Calculated properties

When a Mg_{Ta} center in tantalum disulphide (TaS2) in R-3m (1 in 8) is calculated with r2SCAN (remark: doubtful), the DOS within ~0.4 eV of EF is 0.354 states/eV per atom. When Cs4K3RbHg4Te4 in P222 is calculated with HSE06, the mixing energy relative to CsRbHgTe and CsKHgTe in the P4222 structure is 3.783 meV/atom.